Computed values

I4/mmm Mn2Au(001) on Pnma Ni2Ge(100) by r²SCAN+rVV10 → work of separation W_sep 3.01 J/m², shortest interfacial contact distance 2.33 Å, contact potential V_c -0.90 eV
amorphous SiO2/largely crystalline HfO2 stack with an Ba–Mg oxide layer, 50% Ba and 50% Mg by r²SCAN (remark: a learned potential made the glass) → ΔV_T -0.983 V, additional thickness 2.297 Å, formation energy per cation from the crystalline oxide -0.790 eV
AlN(10-10)/LaZn4 interface by r²SCAN with HSE06 band edges (remark: this method failed its lab check) → Schottky barrier height for electrons 2.36 eV, Schottky barrier height for holes 3.25 eV
P41212 TeO2(110) on R-3m SrUO4(01-12) by r²SCAN+rVV10 with HSE06 band edges → valence-band edge of TeO2 above that of SrUO4 1.37 eV, conduction-band edge of TeO2 above that of SrUO4 2.13 eV